Computed values

Silicon on the zirconium site (SiZr) in dizirconium silicide (No. 140) was studied in LAK + defect scattering theory (remark: not checked against measurements), where its orientationally averaged specific residual resistivity (dilute limit) equals 31.5 μΩ cm per at.%. Within r²SCAN+rVV10, CH4 on chlorinated r-TiO2(110) with terminal and bridging Cl densities of 2.6 and 2.6 nm⁻² (molecular adsorption, coverage 0.87 nm⁻²) is found to have a surface preparation energy (distortion to the adsorption geometry) of 0.02 eV, an adsorbate contribution to the deformation energy of 0.01 eV, an interaction energy of the deformed adsorbate and surface of -0.35 eV, a ΔEc,nl on adsorption (nonlocal dispersion term) of -0.18 eV, a change in zero-point energy upon adsorption of 0.04 eV and a highest harmonic wavenumber of the adsorbate of 3153 cm^-1. A boron–hydrogen defect pair (B_Si–H_i) in beta-trisilicon tetranitride (charge -1, spin 1/2, about C1 symmetry, nucleus: N with 3 Si at 1.73 to 1.76 Å, 2.46 Å from the atom with the most spin) was studied in PBEsol on HSE06 geometries (remark: this charge is never the stable one), where its ¹⁴N isotropic hyperfine coupling constant equals 3.76 MHz, its b(¹⁴N) in A∥ = a + 2b equals 2.64 MHz, its quadrupolar coupling constant CQ for nitrogen-14 equals -2.13 MHz and its integrated spin magnetization in the atom's Voronoi volume equals 0.046 electrons. Within r²SCAN with semicore states, an In atom (bonded to 6 O at 2.10 to 2.39 Å) in a-In-Ga-O (cation ratio In:Ga = 2:1) (pristine, quenched model 1) (remark: such values missed their lab check, which had only other elements; a learned potential made the glass) is found to have a C_Q(¹¹⁵In) of -157 MHz. The etch step (*Si)2(*SiCl)SiCl + HCl(g) → (*Si)(*SiCl)SiCl2 + *SiH (HCl breaking the Si-Si back bond; biaxially strained by -2%) on Si(100)-2×1 with the dangling bond of every dimer atom saturated by one Cl (periodic slab with a lateral area of 1.14 nm²) was studied in rev-vdW-DF2//r²SCAN+rVV10 (remark: not checked against measurements), where its adsorption energy of the pre-reaction complex (negative if exothermic) equals -0.15 eV and its energy of the product state with respect to the non-interacting reactants equals 0.27 eV. Within PBE0-D3(BJ)//ωB97X-D3(BJ), the gas-phase dissociative electron attachment e⁻ + InMe2(StBu) → InMe2⁻ + StBu (remark: not checked against measurements) is found to have a thermodynamic threshold energy at 0 K of 1.98 eV. the vapor-phase ligand metathesis of SiH2I2 with Al(C2H5)3 giving SiHI2CH2CH3 and AlH(C2H5)2 was studied in r²SCAN-D4//ωB97X-D3(BJ) (remark: not checked against measurements), where its ΔH_rxn at 298 K equals -21.5 kJ/mol. Within r²SCAN+rVV10 on rescaled rev-vdW-DF2 geometries, migration of the O atom deeper into Mo3Si at its Si-terminated (110) surface (weakest-bound atom of a 4.4 atoms/nm² O adlayer (3 per supercell), from its preferred adsorption site to its preferred subsurface site in the top 2.15 Å, others still adsorbed) (remark: not checked against measurements; the saddle leads to a state with a displaced host atom) is found to have an overall energy barrier without zero-point correction of 1.93 eV.